DFT results

reaction Ti(N(CH3)2)2Cl2* → Ti(N(CH3)2)2Cl* + Cl* on Si-terminated C54-TiSi2(111) precovered with 17.6 Ti per nm², 1.36 nm² cell by optB88-vdW//rev-vdW-DF2 (remark: the same calculation in rev-vdW-DF2 missed its lab check on clean surfaces' barriers; the program warned about an electronic state) -> apparent activation energy relative to the gas-phase reactant -4.48 eV, transition-state destabilisation relative to the clean surface, both energies referenced to the gas (positive = less stable) -3.54 eV
interstitial C in the subsurface of Sc-terminated ScSi(010), axes c < a < b, 1.7 C atoms/nm², most stable site up to 2.15 Å deep by rev-vdW-DF2 (remark: this method missed its lab check on pure metals; a host atom moved far off its site) -> absorption energy (C referenced to gas-phase CH<sub>4</sub> − 2 H<sub>2</sub>, negative = exothermic) 1.85 eV, relative energy vs. surface C -0.59 eV
Cu(acac)2(g) + O(g) → Cu(CH<sub>3</sub>C(O)CHC(CH<sub>2</sub>)O)(acac)(g) + OH(g), acac: acetylacetonate by ωB97M-V//ωB97X-D3(BJ) (remark: this method missed its lab check on activation energies) -> enthalpy of the doublet transition state relative to the separated reactants at 298 K 106.6 kJ/mol
gas-phase dissociation As(NMe2)⁺ → As + NMe2⁺ (rearranged) by ωB97M-V//ωB97X-D3(BJ) (remark: not checked against measurements) -> dissociation energy (T = 0 K) 1.13 eV
first intermediate in the aqueous cleavage of the Si-N bond of Si(NH2)2(OH)-NH2 (a cluster model of silicon nitride) by two HF, 3 further explicit waters, etchant at 1 mol/L, its parts already together, associative path; at this point: adduct by B3LYP-D4/C-PCM -> d(Si–N) for the bond to the leaving group 2.002 Å, length of the new Si-F bond 1.703 Å, angle θ between the newly formed bond and the bond to the leaving group (LG) 179 degrees
adsorbed AsH<sub>3</sub> on bare Ta(110), coverage 0.81 per nm², reacted: split into As (on Ta) and 3 × H (on Ta), 3 As-H bonds opened by rev-vdW-DF2 -> length of the shortest adsorbate-to-surface As-Ta bond 2.55 Å
hydroxylated monoclinic HfO2(-111), with 2.3 terminal OH and 2.3 bridging OH per nm², W atom (in Cl5W; bonded to 5 Cl, and to O of the surface) of reacted WCl6 (split into Cl5W (on Hf and O) and Cl (on Hf)), coverage 0.76 per nm² by PBEsol ΔSCF on r²SCAN+rVV10 geometries (remark: not checked against measurements; other products may be lower; less sure, as electrons probably drifted into a level that the hole pulls down; less sure for a transition metal in a compound) -> tungsten 4f7/2 core-electron binding energy shift (ΔCEBE) from W bonded to 6 Cl in gaseous WCl<sub>6</sub> -2.09 eV
interstitial hydrogen in amorphous indium tungsten zinc oxide (In:W:Zn = 3:1:2), charge -1, with H bonded to In at 1.74 Å, and 2.68 Å from the nearest O by DFT-r2SCAN (remark: a learned potential made the glass; this method's wavenumbers just missed their lab check) -> largest harmonic wavenumber of the hydrogen vibrations 1641 cm-1, net Bader charge of H -0.36 e
α-quartz SiO<sub>2</sub>(0001) (bare, siloxane-bridged surface, no silanols), etch step (*O)2SiF2 + HF(g) + H2O(g) → (*O)SiF3 + *OH + H2O(g) (HF breaking the Si-O back bond, with H2O as the proton's relay; once the site has reacted with 2 HF), 1.44 nm² cell by HSE06-D3(BJ)//r²SCAN+rVV10 with a ωB97M-V cluster correction (remark: r2SCAN+rVV10 missed its lab check on barriers) -> activation barrier relative to the adsorbed reactants 0.38 eV, E(TS) − E(separated reactants) -0.41 eV, backward barrier from the surface-bound products 0.43 eV
InAs (F-43m), in tension along [221], other stresses relaxed by DFT-PBEsol -> true stress in tension at 1% strain 0.79 GPa, true stress in tension at 2.5% strain 1.95 GPa, true stress in tension at 5% strain 3.76 GPa, true stress in tension at 7.5% strain 5.39 GPa, true stress in tension at 10% strain 6.77 GPa, true stress in tension at 12.5% strain 7.87 GPa
an O vacancy with 2 N in place of 2 O beside it near the interface of monoclinic HfO2(001) on amorphous SiO2, 0.2 Å into the monoclinic HfO2 from interface 1 by DFT-r2SCAN (remark: one site in one model; a metastable level in HSE06; the defect moves or rebonds away from this site; includes a wider rearrangement of the stack; the same calculation in HSE06 missed its lab check) -> E(+1/0) − E<sub>v</sub>, m-HfO<sub>2</sub> 1.71 eV, E(0/-1) − E<sub>v</sub>, m-HfO<sub>2</sub> 4.58 eV, E(-1/-2) − E<sub>v</sub>, m-HfO<sub>2</sub> 3.42 eV
clean InAs(110) surface, neutral Ge atom on In's site, 1.57 nm² cell by RPBE//r²SCAN+rVV10 (remark: r2SCAN+rVV10 missed its lab check) -> segregation energy from the 6th layer to the outermost layer, negative when segregation is favoured -0.28 eV, 6th-to-2nd-layer segregation energy, negative when segregation is favoured -0.01 eV, E<sub>seg</sub>(6→3), negative = favourable -0.07 eV, ΔE<sub>seg</sub> (L6 → L4), <0 favourable 0.00 eV
In-Ga-O in the amorphous phase (In:Ga at. ratio 2:1), O atom (bonded to 3 In and 1 Ga; 3.88 Å from the defect) at an O vacancy holding two H (charge +2; as one H on metal and a hydroxyl; the missing O was bonded to 1 In and 2 Ga; nearest metals Ga at 2.0 Å, Ga at 2.1 Å, In at 2.4 Å, In at 3.0 Å and Ga at 3.7 Å) by LAK on r²SCAN geometries (remark: such values missed their lab check; a learned potential made the glass) -> ¹⁷O QCC (C_Q) -2.04 MHz
the Si adatom on Mo/Si-terminated C11b MoSi2(110), ideal cut by DFT-r2SCAN (remark: not checked against measurements; this ideal face wouldn't be stable in equilibrium) -> hop-rate prefactor along [-110] (Vineyard, harmonic approximation) 16 THz, TS imaginary frequency, magnitude, [-110] direction 4.5 THz
α-Al<sub>2</sub>O<sub>3</sub>, nickel interstitial, charge +3, spin 1/2, about Ci symmetry, nucleus: Al with 6 O at 1.82 to 2.06 Å, 3.72 Å from the atom with the most spin, mean of 2 alike by r²SCAN on HSE06 geometries -> ²⁷Al quadrupolar coupling constant 3.09 MHz, net unpaired spin inside the atomic Voronoi polyhedron 0.003 electrons
GaN with dual cation substitution by Zn (8.33%) and Ge (8.33%) in the layered-hexagonal (h-BN-type) phase, layers held planar, stress-free, one quasi-random Ga40Zn4Ge4N48 cell by DFT-r2SCAN (remark: not checked against measurements) -> unit-cell dimension a 3.304 Å, lattice constant c 4.736 Å
ZB GaAs, pair made of antisite arsenic on the gallium sublattice and a gallium vacancy defect, charge -2, spin 1/2, about Cs symmetry, nucleus: As with 2 Ga at 2.47 Å and 1 As at 2.50 Å, 4.36 Å from the atom with the most spin by DFT-HSE06 (remark: the isotropic part lacks core polarization; in a test radical the isotropic part was over 25% off the all-electron value) -> smallest-magnitude principal value of the ⁷⁵As hyperfine tensor 42.0 MHz, intermediate-magnitude principal value of the ⁷⁵As hyperfine tensor -86.4 MHz, largest-magnitude principal value of the ⁷⁵As hyperfine tensor -89.3 MHz
elementary step SiH<sub>2</sub>OC(CH<sub>3</sub>)(CHC(CH<sub>3</sub>)(O))* → SiHOC(CH<sub>3</sub>)(CHC(CH<sub>3</sub>)(O))* + H* over the Rh(100) slab by harmonic transition-state theory on RPBE//rev-vdW-DF2 -> log10 of the forward rate constant in s⁻¹ at 200 °C 10.7, log10 of the forward rate constant in s⁻¹ at 300 °C 11.2, log10 of the forward rate constant in s⁻¹ at 400 °C 11.5, log10 k<sub>b</sub> (s⁻¹ per site, unit coverages) at 300 °C 2.9
clean RuAl(110) surface, Cl atom (in Cl4Ta; bonded to Ta; one of 2 alike) of reacted TaCl5 (split into Cl4Ta (on Al and Ru) and Cl (on Al and Ru)), coverage 1.00 per nm² by r²SCAN ΔSCF on r²SCAN+rVV10 geometries (remark: not checked against measurements; other products may be lower) -> ΔE<sub>B</sub>(Cl 2p3/2) + Φ(adsorbate-free surface), relative to the average over 5 Cl bonded to Ta in gaseous TaCl<sub>5</sub> -2.62 eV, initial-state part of the Cl 2p3/2 shift (relative to Cl bonded to Ta in gaseous TaCl5, a mean over 5 such atoms, after adding the adsorbate-free surface's work function) -0.61 eV, final-state (screening) part of the Cl 2p3/2 shift (relative to Cl bonded to Ta in gaseous TaCl5, a mean over 5 such atoms, after adding the adsorbate-free surface's work function) -2.01 eV
one Kr atom on free-standing monolayer h-BN with a 16-atom hole (four rings, fused as in pyrene) whose 10 rim atoms each carry one H, the relaxed defect's two sides differ, and one is called the upper by r²SCAN+rVV10 (remark: r2SCAN+rVV10 missed its lab check on the few such cases measured) -> adsorption energy (in its physisorption well on the way in from above, negative if bound) -0.148 eV
hydroxylated MgO(111), with 13.1 bridging OH per nm², after replacing 9.8 OH per nm² by F, 0.92 nm² cell by r²SCAN+rVV10 -> mean Bader charge per added fluorine atom bonded to 3 Mg -0.91 e, average F-Mg distance for added F with 3 bonded Mg neighbors 1.972 Å
Si-H bond of Si(SiH<sub>3</sub>)<sub>2</sub>F-H, a model cluster for silicon, oxidized by aqueous H<sub>2</sub>O<sub>2</sub> in the presence of NH<sub>3</sub>, 3 further explicit waters, etchant at 1 mol/L, its parts already together, multistep oxidation by r²SCAN-D4/SMD//B3LYP-D4 (remark: this method missed its lab check) -> free energy of the pre-reaction complex with respect to the isolated reactants at 25 °C 22.7 kJ/mol, G<sub>rel</sub> of the intermediate (adduct, 25 °C, separated reactants as reference) -1.6 kJ/mol, G(TS2) − G(separated reactants) at 25 °C (TS2: H–O formation, Si–H and O–O cleavage) 16.3 kJ/mol, G<sub>rel</sub> of the product complex (25 °C, reference: infinitely separated reactants) -425.9 kJ/mol
aqueous cleavage of the Si-B bond of SiH2(OH)-BH3⁻ (a cluster model of boron-doped silicon) by HF with H3O⁺, 3 further explicit waters, etchant at 1 mol/L, its parts already together, direct path with no adduct by LC-ωPBE-D3(BJ)/SMD//B3LYP-D4 (remark: this method missed its lab check) -> Gibbs energy of activation at 25 °C taken as the largest increase from the reactants or any preceding minimum 64.2 kJ/mol, per-bond log10 TST rate (rate in s⁻¹) for 1 M preassociated etchant at T = 25 °C 1.5
single N<sub>2</sub> molecule in an interstitial position in amorphous In<sub>2</sub>O<sub>3</sub>, mean over sites beside voids by DFT-r2SCAN (remark: a learned potential made the glass; not checked against measurements; a lower hop is often missed; one hop doesn't show how mobile it is; the sites that gave a value needn't be typical) -> lowest single-jump migration energy E<sub>m</sub> of N<sub>2</sub> (charge 0) 1.48 eV
amorphous phase of In-Ga-Zn-O with 10:1:1 cation stoichiometry, O atom (neighbours Ga at 2.03 Å (which has 5 O), In at 2.11 Å (6 O), In at 2.16 Å (6 O)), defect-free, quenched sample 6, rearranged to a lower form, 1 eV broadening, energy scale calibrated to ZnO's measured peak by r²SCAN with a full core hole (remark: such values missed their lab check; a learned potential made the glass) -> E<sub>peak</sub> (O K-edge XAS, peak 5 of 5) 546.3 eV
amorphous phase of In-Ga-Zn-O with 1:4:1 cation stoichiometry, Ga atom (bonded to 4 O at 1.82 to 1.90 Å), defect-free, quenched sample 8 by r²SCAN with semicore states (remark: such values missed their lab check; a learned potential made the glass) -> C_Q (e²qQ/h) of ⁷¹Ga -18.0 MHz
unsupported 6-cation-layer (111) slab cleaved from ferroelectric o-ZrO<sub>2</sub> (Pca21), polar axis c, with 1 × (OH⁻ added on the positive face and H⁺ added on the negative face) per 46 Å² cell by r²SCAN+rVV10 (remark: not checked against measurements) -> mean Bader charge of the cations in cation layer 1 from the face the polarization points toward 2.65 e, mean Bader charge of the cations in cation layer 2 from the face the polarization points toward 2.68 e, mean Bader charge of the cations in cation layer 3 from the face the polarization points toward 2.68 e, mean Bader charge of the cations in cation layer 4 from the face the polarization points toward 2.68 e, mean Bader charge of the cations in cation layer 5 from the face the polarization points toward 2.68 e, mean Bader charge of the cations in cation layer 6 from the face the polarization points toward 2.65 e
wurtzite AlN alloyed with Ca and Zr at 16.7% and 16.7% of the cation sites, respectively, (0001) film at -2% biaxial strain, one quasi-random Al32Ca8Zr8N48 cell, lowest unconstrained path found for polarization reversal in 48 formula units by DFT-r2SCAN (remark: not checked against measurements) -> ΔE<sub>sw</sub> (switching barrier) 36.8 meV per formula unit
Ga-Zn-O in the amorphous phase (Ga:Zn at. ratio 1:1), O atom (of a hydroxyl; neighbours Zn at 2.05 Å (which has 4 O), Zn at 2.05 Å (4 O), Ga at 2.19 Å (5 O); H at 0.977 Å; 0.98 Å from the defect) at interstitial H (charge +1; as a hydroxyl; nearest metals Zn at 2.4 Å, Zn at 2.4 Å, Zn at 2.5 Å, Ga at 2.6 Å and Ga at 2.7 Å), 1 eV broadening, energy scale calibrated to ZnO's measured peak by r²SCAN with half a core hole (remark: not checked against measurements; a learned potential made the glass; includes a lasting rearrangement of the glass) -> σ<sub>abs</sub> at the only O K-edge peak 1.49 Mb
Mg substituted for the threefold-coordinated Al of a dangling bond backed by three N, near the interface of Si<sub>3</sub>N<sub>4</sub> with the polar faces of Al<sub>0.25</sub>Ga<sub>0.75</sub>N, 0.7 Å into the Al0.25Ga0.75N from interface 1, the metal face, (0001), of Al0.25Ga0.75N against Si3N4 by HISS (remark: one site in one model; a hybrid's energy for a metal is a doubtful reference; not checked against measurements) -> passivation reaction energy (negative if exothermic) exchanging atoms with hcp Mg and fcc Al (Fermi level at mid-gap of Al0.25Ga0.75N) 0.82 eV
amorphous Ga-Zn oxide (Ga:Zn = 5:1), O atom (bonded to 3 Ga; 3.39 Å from the defect) at an O vacancy holding one H (charge -1; as H on metal; the missing O was bonded to 3 Ga; nearest metals Ga at 1.8 Å, Ga at 1.8 Å, Ga at 2.5 Å, Ga at 3.4 Å and Ga at 3.7 Å) by LAK on r²SCAN geometries (remark: such values missed their lab check; a learned potential made the glass; metals trap two of the electrons) -> ¹⁷O QCC (C_Q) 4.42 MHz
the product complex of the gas-phase protolysis MgCp2 + HCOOH → Mg(HCOO)Cp + CpH, singlet by r²SCAN-D4//ωB97X-D3(BJ) (remark: not checked against measurements) -> H(298 K) − ΣH(free reactants, 298 K) -99.4 kJ/mol